Relaxed structures from a DFT study of an N vacancy near the interface of pseudomorphic Al0.5Ga0.5N on GaN(0001)

They can include metastable forms and reference structures, such as a clean host or a free molecule. Learned potentials proposed many of the starting structures, and made any amorphous part.

A periodic cell (Al40Ga120N159, charge -1), relaxed in r2SCAN:
319
Lattice="12.7344 0 0 0 11.0283 0 0 0 25.6158" pbc="T T T"
N 3.163 1.824 0.706
N 9.53 1.841 0.678
N 12.716 1.843 0.738
N 6.351 1.853 0.7
N 1.549 4.609 0.72
N 4.759 4.6 0.724
N 7.926 4.593 0.654
N 11.115 4.601 0.733
N 3.16 7.361 0.743
N 6.351 7.357 0.686
N 9.531 7.357 0.726
N 12.707 7.359 0.688
N 1.573 10.112 0.734
N 4.759 10.111 0.683
N 7.942 10.117 0.723
N 11.121 10.113 0.684
Ga 4.759 0.92 1.329
Ga 7.941 0.931 1.333
Ga 11.117 0.92 1.335
Ga 3.155 3.675 1.318
Ga 6.346 3.685 1.339
Ga 9.514 3.678 1.323
Ga 1.561 6.442 1.35
Ga 4.762 6.437 1.338
Ga 7.933 6.428 1.324
Ga 11.125 6.441 1.348
Ga 6.346 9.191 1.332
Ga 9.535 9.197 1.343
Ga 12.709 9.193 1.337
Ga 1.577 0.922 1.356
Ga 12.708 3.682 1.36
Ga 3.172 9.201 1.35
N 1.577 0.921 3.313
N 4.765 0.921 3.295
N 7.945 0.924 3.295
N 11.125 0.92 3.298
N 3.166 3.678 3.292
N 6.355 3.679 3.3
N 9.53 3.678 3.29
N 12.716 3.678 3.315
N 1.574 6.439 3.31
N 4.763 6.437 3.301
N 7.944 6.431 3.29
N 11.129 6.437 3.306
N 3.173 9.197 3.308
N 6.353 9.191 3.296
N 9.538 9.193 3.302
N 12.718 9.192 3.301
Ga 3.173 1.842 3.927
Ga 6.354 1.841 3.927
Ga 9.536 1.842 3.928
Ga 12.718 1.838 3.934
Ga 1.579 4.597 3.931
Ga 4.759 4.596 3.923
Ga 7.944 4.597 3.93
Ga 11.123 4.597 3.93
Ga 3.172 7.356 3.93
Ga 6.355 7.353 3.927
Ga 9.534 7.353 3.927
Ga 12.719 7.356 3.938
Ga 1.578 10.11 3.934
Ga 4.766 10.114 3.932
Ga 7.945 10.113 3.925
Ga 11.129 10.112 3.933
N 3.178 1.838 5.889
N 6.361 1.839 5.888
N 9.543 1.839 5.888
N 12.726 1.838 5.893
N 1.585 4.596 5.891
N 4.768 4.595 5.886
N 7.952 4.596 5.889
N 11.133 4.596 5.89
N 3.177 7.353 5.891
N 6.361 7.353 5.888
N 9.542 7.353 5.887
N 12.726 7.354 5.896
N 1.584 10.108 5.893
N 4.769 10.11 5.891
N 7.952 10.111 5.886
N 11.136 10.11 5.892
Ga 1.586 0.919 6.523
Ga 4.769 0.92 6.521
Ga 7.952 0.919 6.521
Ga 11.135 0.919 6.523
Ga 3.177 3.676 6.52
Ga 6.359 3.676 6.521
Ga 9.543 3.676 6.522
Ga 12.727 3.676 6.522
Ga 1.586 6.433 6.523
Ga 4.769 6.433 6.52
Ga 7.952 6.434 6.521
Ga 11.134 6.433 6.524
Ga 3.177 9.19 6.524
Ga 6.362 9.191 6.52
Ga 9.543 9.191 6.521
Ga 12.728 9.191 6.526
N 1.591 0.917 8.482
N 4.775 0.917 8.477
N 7.959 0.916 8.479
N 11.143 0.917 8.479
N 0 3.674 8.481
N 3.184 3.675 8.477
N 6.367 3.674 8.479
N 9.551 3.674 8.478
N 1.592 6.432 8.479
N 4.774 6.431 8.479
N 7.959 6.432 8.477
N 11.142 6.431 8.482
N 0 9.189 8.482
N 3.183 9.188 8.482
N 6.367 9.189 8.476
N 9.551 9.188 8.48
Ga 0 1.836 9.117
Ga 3.185 1.837 9.113
Ga 6.366 1.835 9.114
Ga 9.553 1.836 9.112
Ga 1.594 4.594 9.114
Ga 4.774 4.593 9.114
Ga 7.961 4.594 9.111
Ga 11.143 4.593 9.116
Ga 3.183 7.35 9.117
Ga 9.55 7.35 9.115
Ga 0.002 7.351 9.116
Ga 6.368 7.351 9.111
Ga 1.592 10.107 9.119
Ga 4.777 10.107 9.113
Ga 7.958 10.105 9.115
Ga 11.144 10.108 9.115
N 0.006 1.833 11.075
N 3.192 1.836 11.065
N 6.371 1.83 11.071
N 9.562 1.834 11.064
N 1.602 4.593 11.067
N 4.78 4.59 11.07
N 7.97 4.593 11.064
N 11.151 4.59 11.072
N 3.187 7.347 11.074
N 9.557 7.348 11.071
N 0.01 7.35 11.07
N 6.375 7.35 11.063
N 1.597 10.105 11.076
N 4.783 10.105 11.066
N 7.963 10.101 11.07
N 11.152 10.106 11.069
Ga 1.602 0.917 11.709
Ga 4.777 0.912 11.713
Ga 7.97 0.913 11.699
Ga 11.15 0.914 11.716
Ga 0.012 3.674 11.708
Ga 3.19 3.671 11.714
Ga 6.377 3.672 11.699
Ga 9.56 3.67 11.708
Ga 1.598 6.427 11.72
Ga 4.784 6.43 11.703
Ga 7.964 6.431 11.709
Ga 11.152 6.43 11.705
Ga 0.007 9.186 11.719
Ga 3.192 9.186 11.709
Ga 6.371 9.184 11.715
Ga 9.56 9.187 11.705
N 8.01 0.925 13.645
N 6.417 3.686 13.646
N 4.82 6.446 13.65
N 1.64 0.934 13.659
N 4.751 0.892 13.673
N 11.129 0.895 13.679
N 9.542 3.65 13.668
N 0.052 3.69 13.658
N 3.168 3.653 13.673
N 1.575 6.409 13.683
N 7.941 6.416 13.668
N 11.189 6.447 13.655
N 3.227 9.202 13.659
N 6.346 9.165 13.678
N 9.597 9.203 13.655
N 12.718 9.168 13.682
Al 7.984 4.593 14.243
Ga 0.019 1.834 14.284
Al 3.2 1.839 14.274
Ga 6.383 1.821 14.259
Al 9.567 1.831 14.26
Al 1.615 4.588 14.276
Ga 4.793 4.589 14.273
Ga 11.164 4.591 14.278
Al 0.016 7.347 14.269
Ga 3.201 7.345 14.287
Al 6.378 7.344 14.267
Ga 9.566 7.347 14.278
Ga 1.609 10.108 14.287
Al 4.788 10.103 14.27
Ga 7.972 10.1 14.279
Al 11.157 10.104 14.268
N 7.97 4.58 16.121
N 0.053 1.85 16.237
N 3.173 1.827 16.166
N 6.417 1.822 16.199
N 9.538 1.809 16.151
N 1.595 4.569 16.167
N 4.842 4.599 16.215
N 11.202 4.607 16.23
N 6.346 7.32 16.159
N 12.72 7.331 16.161
N 3.234 7.358 16.24
N 9.599 7.362 16.232
N 1.641 10.128 16.242
N 4.758 10.081 16.162
N 8.003 10.108 16.232
N 11.126 10.085 16.16
Al 6.42 3.655 16.743
Al 1.627 0.929 16.821
Ga 4.782 0.91 16.812
Al 7.983 0.907 16.795
Ga 11.156 0.911 16.809
Al 0.037 3.676 16.807
Ga 9.568 3.665 16.8
Ga 1.602 6.421 16.818
Al 4.799 6.406 16.825
Ga 7.964 6.419 16.804
Al 11.166 6.43 16.805
Ga 0.011 9.184 16.814
Al 3.206 9.184 16.811
Ga 6.369 9.168 16.82
Al 9.572 9.183 16.804
Ga 3.228 3.682 16.858
N 6.55 3.618 18.573
N 8.029 0.902 18.684
N 1.662 0.958 18.714
N 0.07 3.695 18.692
N 4.819 6.423 18.707
N 11.192 6.451 18.697
N 3.23 9.207 18.699
N 9.602 9.198 18.695
N 4.758 0.9 18.767
N 11.136 0.895 18.765
N 9.574 3.646 18.753
N 3.223 3.692 18.808
N 1.567 6.418 18.768
N 7.936 6.406 18.761
N 6.34 9.15 18.781
N 12.719 9.177 18.77
Ga 0.031 1.849 19.345
Ga 6.41 1.828 19.3
Al 9.566 1.824 19.327
Al 7.997 4.571 19.302
Ga 11.187 4.594 19.34
Ga 3.209 7.34 19.336
Ga 9.565 7.345 19.336
Al 0.007 7.352 19.343
Ga 1.62 10.128 19.346
Al 4.777 10.107 19.343
Ga 7.975 10.091 19.338
Al 11.149 10.103 19.338
Al 3.216 1.886 19.383
Al 1.627 4.595 19.359
Al 6.346 7.311 19.358
Ga 5.003 4.536 19.511
N 9.515 1.805 21.221
N 1.464 4.603 21.228
N 7.977 4.572 21.199
N 12.674 7.356 21.233
N 4.728 10.104 21.235
N 11.096 10.091 21.229
N 6.41 1.833 21.267
N 0.022 1.866 21.306
N 3.165 1.923 21.272
N 11.162 4.618 21.301
N 6.253 7.268 21.256
N 3.165 7.407 21.294
N 9.56 7.369 21.298
N 7.972 10.103 21.3
N 1.62 10.17 21.306
Al 6.374 3.69 21.701
Al 7.959 0.908 21.855
Ga 11.134 0.914 21.865
Al 1.617 0.983 21.875
Ga 4.747 0.953 21.86
Ga 9.55 3.662 21.86
Al 12.717 3.687 21.879
Ga 1.552 6.433 21.87
Al 4.625 6.352 21.919
Ga 7.92 6.416 21.853
Al 11.13 6.44 21.865
Al 3.172 9.216 21.869
Ga 6.323 9.156 21.865
Al 9.543 9.188 21.866
Ga 12.724 9.206 21.866
Ga 3.216 3.955 21.964
N 6.346 3.728 23.654
N 1.603 0.942 23.774
N 4.72 0.907 23.827
N 7.975 0.948 23.753
N 11.089 0.903 23.828
N 9.486 3.656 23.822
N 12.73 3.702 23.78
N 1.527 6.42 23.842
N 7.903 6.42 23.817
N 4.787 6.48 23.808
N 11.155 6.459 23.765
N 3.198 9.221 23.769
N 6.316 9.177 23.827
N 9.569 9.216 23.764
N 12.681 9.178 23.829
N 3.068 3.64 23.952
Ga 6.343 1.869 24.346
Al 3.15 1.836 24.415
Al 9.527 1.84 24.392
Ga 12.721 1.847 24.396
Al 1.54 4.599 24.438
Ga 4.72 4.599 24.365
Al 7.911 4.596 24.357
Ga 11.112 4.603 24.392
Ga 3.155 7.366 24.404
Al 6.346 7.36 24.398
Ga 9.531 7.357 24.384
Al 12.707 7.358 24.401
Ga 1.576 10.12 24.391
Al 4.756 10.117 24.395
Ga 7.942 10.121 24.381
Al 11.121 10.113 24.398

A periodic cell (Al40Ga120N159, charge -1), relaxed in r2SCAN:
319
Lattice="12.7344 0 0 0 11.0283 0 0 0 25.6158" pbc="T T T"
N 3.197 1.859 0.646
N 1.619 4.598 0.646
N 0.017 1.848 0.722
N 6.384 1.844 0.739
N 9.567 1.847 0.69
N 4.795 4.608 0.71
N 7.987 4.61 0.706
N 11.169 4.607 0.731
N 0.018 7.359 0.68
N 3.195 7.367 0.737
N 6.393 7.371 0.706
N 9.576 7.367 0.735
N 1.609 10.123 0.724
N 4.786 10.121 0.685
N 7.98 10.124 0.736
N 11.158 10.118 0.685
Ga 1.619 0.938 1.329
Ga 4.777 0.932 1.323
Ga 11.155 0.925 1.335
Ga 0.035 3.69 1.332
Ga 3.203 3.687 1.318
Ga 6.387 3.691 1.334
Ga 9.571 3.683 1.342
Ga 1.605 6.431 1.322
Ga 4.797 6.446 1.333
Ga 7.978 6.446 1.347
Ga 11.169 6.446 1.348
Ga 0.013 9.196 1.331
Ga 3.202 9.204 1.347
Ga 6.377 9.207 1.341
Ga 7.979 0.934 1.353
Ga 9.573 9.205 1.351
N 1.607 0.929 3.293
N 4.779 0.927 3.291
N 7.972 0.928 3.311
N 11.153 0.924 3.298
N 0.017 3.684 3.295
N 3.193 3.682 3.286
N 6.38 3.685 3.3
N 9.564 3.681 3.303
N 1.6 6.434 3.29
N 4.789 6.441 3.299
N 7.971 6.441 3.308
N 11.157 6.441 3.306
N 0.01 9.195 3.295
N 3.195 9.199 3.305
N 6.375 9.201 3.303
N 9.564 9.199 3.309
Ga 0.013 1.845 3.922
Ga 3.194 1.848 3.928
Ga 6.373 1.846 3.924
Ga 9.563 1.844 3.936
Ga 1.606 4.6 3.928
Ga 4.786 4.602 3.922
Ga 7.97 4.601 3.932
Ga 11.157 4.6 3.928
Ga 0.014 7.358 3.93
Ga 3.193 7.356 3.921
Ga 6.376 7.36 3.931
Ga 9.563 7.359 3.934
Ga 1.601 10.118 3.924
Ga 4.784 10.12 3.932
Ga 7.969 10.116 3.934
Ga 11.155 10.116 3.933
N 0.004 1.841 5.885
N 3.187 1.841 5.888
N 6.37 1.841 5.887
N 9.555 1.84 5.894
N 1.597 4.597 5.888
N 4.779 4.597 5.886
N 7.963 4.597 5.892
N 11.148 4.597 5.889
N 0.005 7.355 5.89
N 3.187 7.354 5.885
N 6.371 7.355 5.891
N 9.556 7.355 5.894
N 1.595 10.113 5.886
N 4.779 10.113 5.891
N 7.963 10.111 5.894
N 11.147 10.112 5.892
Ga 1.595 0.921 6.52
Ga 4.778 0.922 6.522
Ga 7.961 0.922 6.523
Ga 11.147 0.922 6.522
Ga 0.004 3.678 6.521
Ga 3.188 3.679 6.521
Ga 6.369 3.678 6.521
Ga 9.555 3.679 6.523
Ga 1.596 6.435 6.52
Ga 4.778 6.435 6.52
Ga 7.962 6.435 6.523
Ga 11.147 6.435 6.523
Ga 0.004 9.193 6.521
Ga 3.186 9.192 6.519
Ga 6.37 9.193 6.524
Ga 9.554 9.193 6.526
N 1.588 0.916 8.48
N 4.772 0.917 8.479
N 7.955 0.917 8.483
N 11.138 0.917 8.479
N 3.18 3.674 8.478
N 6.363 3.674 8.481
N 9.546 3.674 8.48
N 12.73 3.674 8.481
N 1.589 6.431 8.477
N 4.772 6.431 8.48
N 7.955 6.431 8.48
N 11.138 6.431 8.483
N 3.18 9.188 8.479
N 6.364 9.188 8.481
N 9.546 9.188 8.485
N 12.731 9.188 8.478
Ga 3.181 1.836 9.113
Ga 6.362 1.836 9.117
Ga 9.547 1.837 9.115
Ga 12.729 1.834 9.114
Ga 1.589 4.594 9.112
Ga 4.77 4.592 9.116
Ga 7.955 4.594 9.116
Ga 11.136 4.592 9.116
Ga 3.179 7.349 9.115
Ga 9.544 7.349 9.119
Ga 6.364 7.35 9.116
Ga 12.732 7.35 9.113
Ga 1.587 10.105 9.114
Ga 4.773 10.107 9.114
Ga 7.953 10.107 9.12
Ga 11.14 10.107 9.115
N 3.176 1.831 11.067
N 6.355 1.831 11.073
N 9.54 1.834 11.07
N 12.72 1.829 11.07
N 1.582 4.591 11.066
N 4.762 4.587 11.073
N 7.949 4.591 11.07
N 11.126 4.588 11.073
N 3.173 7.344 11.071
N 6.359 7.346 11.071
N 9.535 7.344 11.078
N 12.725 7.347 11.067
N 1.58 10.098 11.072
N 4.769 10.102 11.069
N 7.945 10.102 11.078
N 11.133 10.104 11.069
Ga 1.581 0.91 11.699
Ga 4.766 0.909 11.714
Ga 7.947 0.914 11.709
Ga 11.127 0.911 11.715
Ga 3.17 3.668 11.713
Ga 6.356 3.67 11.707
Ga 9.534 3.669 11.719
Ga 12.721 3.669 11.698
Ga 1.58 6.428 11.713
Ga 4.766 6.427 11.707
Ga 7.944 6.425 11.724
Ga 11.132 6.428 11.705
Ga 3.176 9.182 11.706
Ga 6.355 9.18 11.722
Ga 9.54 9.185 11.708
Ga 12.721 9.182 11.715
N 1.603 0.92 13.646
N 0.007 3.683 13.645
N 4.734 0.887 13.675
N 7.97 0.929 13.66
N 11.091 0.891 13.678
N 3.132 3.645 13.674
N 9.495 3.65 13.684
N 6.379 3.685 13.655
N 1.546 6.411 13.674
N 4.792 6.439 13.656
N 7.909 6.404 13.69
N 11.156 6.443 13.655
N 3.202 9.194 13.657
N 6.321 9.157 13.688
N 9.564 9.2 13.659
N 12.686 9.162 13.678
Al 1.566 4.588 14.249
Al 3.166 1.817 14.25
Ga 6.35 1.835 14.29
Al 9.53 1.828 14.269
Ga 12.718 1.827 14.27
Ga 4.757 4.585 14.282
Al 7.933 4.583 14.281
Ga 11.122 4.587 14.276
Ga 3.175 7.338 14.289
Al 6.345 7.337 14.283
Ga 9.534 7.344 14.283
Al 12.718 7.342 14.265
Ga 1.579 10.094 14.278
Al 4.76 10.097 14.27
Ga 7.942 10.102 14.286
Al 11.126 10.099 14.267
N 3.128 1.778 16.13
N 1.514 4.573 16.128
N 0.008 1.839 16.223
N 9.493 1.807 16.16
N 6.372 1.856 16.246
N 4.767 4.59 16.229
N 7.886 4.561 16.176
N 11.14 4.603 16.228
N 3.205 7.346 16.247
N 6.303 7.31 16.179
N 12.68 7.321 16.156
N 9.559 7.361 16.238
N 1.606 10.099 16.231
N 4.724 10.073 16.161
N 7.967 10.12 16.241
N 11.09 10.079 16.159
Al 1.574 0.898 16.791
Ga 4.748 0.901 16.809
Al 7.936 0.919 16.817
Ga 11.112 0.904 16.808
Ga 3.124 3.639 16.762
Al 6.32 3.679 16.849
Ga 9.512 3.662 16.812
Al 12.709 3.666 16.79
Ga 1.566 6.415 16.806
Ga 7.93 6.417 16.822
Al 11.127 6.425 16.806
Al 3.176 9.169 16.816
Ga 6.338 9.169 16.817
Al 9.535 9.185 16.81
Ga 12.708 9.17 16.809
Al 4.757 6.39 16.852
N 1.588 0.891 18.678
N 7.964 0.946 18.708
N 3.021 3.578 18.659
N 12.715 3.678 18.676
N 11.162 6.446 18.697
N 3.214 9.181 18.709
N 9.568 9.209 18.7
N 4.728 0.888 18.761
N 11.085 0.89 18.762
N 6.332 3.715 18.752
N 9.485 3.651 18.761
N 1.548 6.402 18.759
N 4.797 6.381 18.756
N 7.917 6.411 18.772
N 6.321 9.159 18.766
N 12.683 9.153 18.763
Al 3.137 1.797 19.304
Al 9.525 1.835 19.34
Ga 12.724 1.827 19.327
Al 1.538 4.569 19.302
Ga 11.12 4.59 19.34
Al 12.723 7.334 19.338
Ga 9.546 7.354 19.349
Ga 1.588 10.081 19.341
Al 4.763 10.098 19.344
Ga 7.948 10.118 19.346
Al 11.126 10.098 19.337
Ga 6.342 1.867 19.374
Al 7.924 4.592 19.355
Ga 3.202 7.315 19.373
Al 6.35 7.332 19.358
Ga 4.611 4.492 19.52
N 3.116 1.751 21.191
N 9.525 1.83 21.232
N 1.506 4.577 21.191
N 8.023 4.6 21.232
N 12.722 7.327 21.228
N 6.407 7.423 21.235
N 4.753 10.106 21.234
N 11.117 10.09 21.228
N 0.028 1.842 21.289
N 6.38 1.963 21.331
N 11.192 4.617 21.297
N 3.3 7.307 21.33
N 9.607 7.392 21.307
N 1.634 10.088 21.301
N 8.005 10.184 21.304
Ga 3.228 3.69 21.625
Al 1.591 0.895 21.857
Ga 4.766 0.949 21.856
Ga 11.133 0.912 21.864
Al 7.952 0.983 21.874
Al 0.01 3.67 21.858
Ga 9.58 3.677 21.876
Al 6.401 3.896 21.929
Ga 1.622 6.411 21.853
Al 4.984 6.371 21.934
Ga 7.969 6.443 21.877
Al 11.167 6.439 21.866
Al 3.223 9.163 21.869
Ga 6.382 9.237 21.876
Al 9.559 9.214 21.869
Ga 12.733 9.172 21.866
N 3.207 3.687 23.699
N 1.641 0.949 23.753
N 4.761 0.913 23.82
N 11.122 0.907 23.828
N 8.016 0.957 23.769
N 0.062 3.701 23.754
N 6.461 3.697 23.825
N 9.55 3.668 23.841
N 1.58 6.425 23.817
N 7.951 6.431 23.846
N 4.838 6.512 23.829
N 11.201 6.462 23.764
N 3.235 9.227 23.764
N 6.357 9.199 23.84
N 9.603 9.226 23.766
N 12.714 9.178 23.829
Al 3.206 1.872 24.342
Al 1.638 4.598 24.343
Ga 4.819 4.624 24.344
Ga 0.023 1.849 24.382
Ga 6.392 1.852 24.394
Al 9.566 1.85 24.404
Al 7.997 4.611 24.425
Ga 11.181 4.607 24.391
Al 0.021 7.355 24.393
Ga 3.206 7.375 24.392
Al 6.399 7.383 24.426
Ga 9.581 7.369 24.392
Ga 1.615 10.124 24.382
Al 4.787 10.126 24.397
Ga 7.985 10.134 24.394
Al 11.157 10.117 24.399

A periodic cell (Al40Ga120N159, net moment 1 μB), relaxed in r2SCAN:
319
Lattice="12.7344 0 0 0 11.0283 0 0 0 25.6158" pbc="T T T"
N 3.17 1.825 0.696
N 6.357 1.843 0.712
N 9.537 1.835 0.678
N 12.724 1.837 0.732
N 1.567 4.597 0.7
N 4.766 4.594 0.72
N 7.938 4.59 0.665
N 11.127 4.595 0.729
N 3.175 7.35 0.725
N 6.353 7.348 0.674
N 9.54 7.352 0.725
N 12.719 7.351 0.683
N 1.583 10.105 0.729
N 4.764 10.105 0.68
N 7.949 10.11 0.723
N 11.129 10.107 0.681
Ga 4.762 0.913 1.338
Ga 7.951 0.923 1.344
Ga 11.125 0.914 1.339
Ga 3.163 3.669 1.332
Ga 6.358 3.679 1.347
Ga 9.528 3.672 1.333
Ga 1.573 6.432 1.345
Ga 4.77 6.432 1.347
Ga 7.941 6.426 1.331
Ga 6.352 9.184 1.335
Ga 9.544 9.192 1.348
Ga 12.717 9.186 1.34
Ga 1.584 0.916 1.357
Ga 12.721 3.676 1.358
Ga 11.135 6.435 1.351
Ga 3.179 9.191 1.35
N 1.584 0.917 3.309
N 4.768 0.916 3.296
N 7.951 0.919 3.299
N 11.131 0.916 3.297
N 3.173 3.673 3.295
N 6.36 3.675 3.301
N 9.537 3.674 3.293
N 12.725 3.675 3.31
N 1.581 6.433 3.301
N 4.769 6.432 3.301
N 7.948 6.429 3.291
N 11.135 6.433 3.305
N 3.178 9.19 3.304
N 6.358 9.186 3.293
N 9.544 9.19 3.302
N 12.724 9.188 3.298
Ga 3.177 1.837 3.934
Ga 6.359 1.836 3.933
Ga 9.542 1.837 3.934
Ga 12.724 1.835 3.936
Ga 1.584 4.594 3.936
Ga 4.765 4.592 3.931
Ga 7.95 4.594 3.935
Ga 11.131 4.593 3.934
Ga 3.176 7.35 3.934
Ga 6.36 7.35 3.934
Ga 9.541 7.35 3.931
Ga 12.726 7.352 3.939
Ga 1.583 10.106 3.935
Ga 4.77 10.108 3.936
Ga 7.95 10.108 3.93
Ga 11.135 10.108 3.937
N 3.18 1.837 5.891
N 6.363 1.837 5.89
N 9.546 1.837 5.891
N 12.729 1.836 5.893
N 1.587 4.594 5.892
N 4.771 4.594 5.889
N 7.954 4.594 5.891
N 11.136 4.594 5.891
N 3.179 7.351 5.891
N 6.363 7.351 5.89
N 9.545 7.351 5.889
N 12.729 7.351 5.894
N 1.587 10.107 5.892
N 4.771 10.108 5.892
N 7.954 10.108 5.888
N 11.138 10.108 5.893
Ga 1.587 0.917 6.526
Ga 4.771 0.918 6.525
Ga 7.954 0.918 6.525
Ga 11.138 0.918 6.526
Ga 3.179 3.675 6.525
Ga 6.362 3.675 6.525
Ga 9.546 3.675 6.526
Ga 12.729 3.675 6.526
Ga 1.588 6.432 6.526
Ga 4.771 6.431 6.525
Ga 7.955 6.432 6.525
Ga 11.137 6.432 6.526
Ga 3.179 9.188 6.527
Ga 6.363 9.189 6.525
Ga 9.546 9.189 6.525
Ga 12.73 9.189 6.527
N 1.591 0.918 8.484
N 4.774 0.918 8.481
N 7.958 0.918 8.483
N 11.142 0.918 8.482
N -0.001 3.675 8.484
N 3.183 3.675 8.481
N 6.366 3.675 8.483
N 9.55 3.675 8.482
N 1.591 6.432 8.482
N 4.774 6.432 8.483
N 7.958 6.432 8.481
N 11.141 6.432 8.484
N -0.001 9.189 8.483
N 3.182 9.189 8.485
N 6.366 9.189 8.48
N 9.55 9.189 8.483
Ga -0.001 1.837 9.119
Ga 3.184 1.838 9.116
Ga 6.365 1.836 9.118
Ga 9.551 1.837 9.115
Ga 1.593 4.595 9.116
Ga 4.774 4.593 9.118
Ga 7.96 4.595 9.115
Ga 11.142 4.593 9.118
Ga 0.001 7.352 9.117
Ga 3.182 7.351 9.119
Ga 6.367 7.352 9.115
Ga 9.549 7.351 9.118
Ga 1.59 10.108 9.12
Ga 4.776 10.109 9.116
Ga 7.957 10.107 9.117
Ga 11.143 10.109 9.116
N 0.002 1.837 11.078
N 3.188 1.839 11.07
N 6.367 1.835 11.076
N 9.557 1.838 11.07
N 1.598 4.596 11.071
N 4.776 4.593 11.076
N 7.965 4.596 11.07
N 11.145 4.593 11.077
N 0.006 7.353 11.072
N 3.184 7.35 11.077
N 6.372 7.353 11.07
N 9.552 7.35 11.076
N 1.593 10.108 11.079
N 4.78 10.11 11.071
N 7.959 10.106 11.076
N 11.148 10.11 11.072
Ga 1.598 0.92 11.708
Ga 4.775 0.917 11.715
Ga 7.964 0.918 11.703
Ga 11.145 0.917 11.715
Ga 0.007 3.677 11.707
Ga 3.185 3.674 11.715
Ga 6.372 3.676 11.703
Ga 9.554 3.674 11.713
Ga 1.593 6.431 11.718
Ga 4.78 6.434 11.704
Ga 7.96 6.432 11.713
Ga 11.148 6.434 11.705
Ga 0.002 9.189 11.716
Ga 3.188 9.19 11.706
Ga 6.368 9.188 11.715
Ga 9.556 9.19 11.704
N 1.633 0.94 13.662
N 4.748 0.901 13.682
N 7.999 0.935 13.655
N 11.12 0.901 13.681
N 0.043 3.695 13.661
N 3.161 3.659 13.68
N 6.408 3.693 13.656
N 9.53 3.658 13.678
N 1.568 6.414 13.685
N 7.934 6.417 13.678
N 4.813 6.452 13.657
N 11.182 6.452 13.658
N 3.221 9.209 13.66
N 6.341 9.172 13.681
N 9.59 9.209 13.657
N 12.711 9.173 13.683
Ga 0.01 1.839 14.278
Al 3.192 1.843 14.271
Ga 6.375 1.835 14.269
Al 9.559 1.838 14.261
Al 1.605 4.594 14.271
Ga 4.785 4.596 14.273
Al 7.971 4.596 14.256
Ga 11.154 4.596 14.276
Al 0.008 7.353 14.265
Ga 3.192 7.353 14.278
Al 6.373 7.352 14.263
Ga 9.56 7.353 14.274
Ga 1.6 10.113 14.279
Al 4.782 10.11 14.265
Ga 7.967 10.108 14.274
Al 11.15 10.11 14.264
N 7.945 4.58 16.147
N 3.163 1.831 16.169
N 6.407 1.847 16.224
N 9.529 1.818 16.156
N 0.041 1.856 16.237
N 1.581 4.574 16.169
N 4.824 4.613 16.227
N 11.188 4.613 16.234
N 6.342 7.332 16.159
N 12.711 7.335 16.16
N 3.223 7.369 16.238
N 9.59 7.369 16.233
N 1.631 10.133 16.238
N 4.75 10.091 16.161
N 7.996 10.123 16.233
N 11.118 10.091 16.159
Al 1.61 0.93 16.808
Ga 4.774 0.916 16.805
Al 7.974 0.919 16.793
Ga 11.146 0.916 16.804
Al 0.022 3.68 16.803
Ga 3.208 3.685 16.837
Al 6.39 3.675 16.777
Ga 9.557 3.672 16.799
Ga 1.592 6.428 16.807
Al 4.789 6.428 16.803
Ga 7.96 6.429 16.799
Al 11.157 6.436 16.799
Ga 0.002 9.189 16.805
Al 3.196 9.194 16.8
Ga 6.365 9.184 16.805
Al 9.564 9.192 16.798
N 8.01 0.929 18.688
N 1.645 0.954 18.703
N 0.057 3.699 18.695
N 6.461 3.67 18.651
N 4.816 6.457 18.695
N 11.186 6.455 18.694
N 3.223 9.214 18.694
N 9.594 9.209 18.692
N 4.749 0.903 18.766
N 11.123 0.901 18.764
N 3.204 3.687 18.805
N 9.544 3.656 18.759
N 1.563 6.418 18.765
N 7.933 6.415 18.761
N 6.34 9.17 18.768
N 12.711 9.177 18.765
Ga 0.018 1.848 19.337
Ga 6.389 1.835 19.307
Al 9.557 1.835 19.327
Al 1.61 4.597 19.346
Al 7.977 4.589 19.314
Ga 11.17 4.6 19.332
Al 6.363 7.344 19.332
Al 0.001 7.354 19.334
Ga 3.194 7.356 19.319
Ga 9.565 7.356 19.33
Ga 1.607 10.124 19.335
Al 4.774 10.11 19.332
Ga 7.973 10.109 19.329
Al 11.144 10.108 19.332
Al 3.197 1.861 19.355
Ga 4.894 4.607 19.448
N 9.512 1.814 21.221
N 3.148 1.854 21.247
N 1.517 4.582 21.231
N 7.949 4.577 21.211
N 6.309 7.315 21.23
N 12.691 7.34 21.227
N 4.733 10.095 21.226
N 11.102 10.089 21.224
N 0.025 1.858 21.3
N 6.393 1.854 21.276
N 11.17 4.616 21.295
N 3.197 7.372 21.285
N 9.574 7.372 21.293
N 1.621 10.139 21.297
N 7.982 10.123 21.293
Al 6.409 3.667 21.802
Al 1.597 0.939 21.872
Ga 4.75 0.927 21.865
Al 7.962 0.918 21.858
Ga 11.131 0.912 21.864
Ga 9.554 3.666 21.863
Al 12.726 3.678 21.874
Ga 3.185 3.756 21.917
Ga 1.565 6.423 21.868
Al 4.736 6.448 21.867
Ga 7.946 6.428 21.858
Al 11.141 6.438 21.864
Al 3.18 9.201 21.864
Ga 6.347 9.187 21.864
Al 9.551 9.193 21.864
Ga 12.722 9.191 21.864
N 6.37 3.712 23.701
N 1.612 0.933 23.767
N 4.727 0.898 23.823
N 7.98 0.943 23.753
N 11.095 0.898 23.824
N 0.012 3.695 23.769
N 9.498 3.654 23.82
N 1.542 6.41 23.829
N 4.801 6.444 23.75
N 7.915 6.414 23.815
N 11.166 6.453 23.76
N 3.21 9.206 23.759
N 6.322 9.168 23.821
N 9.576 9.212 23.759
N 12.688 9.169 23.824
N 3.1 3.637 23.895
Al 3.159 1.823 24.415
Ga 6.353 1.845 24.373
Al 9.535 1.835 24.397
Ga 12.726 1.839 24.396
Al 1.557 4.591 24.422
Ga 4.742 4.586 24.381
Al 7.937 4.596 24.381
Ga 11.128 4.598 24.394
Al 6.357 7.348 24.393
Ga 3.169 7.351 24.391
Ga 9.546 7.356 24.389
Al 12.717 7.351 24.401
Ga 1.584 10.108 24.392
Al 4.762 10.105 24.398
Ga 7.953 10.113 24.388
Al 11.129 10.107 24.399
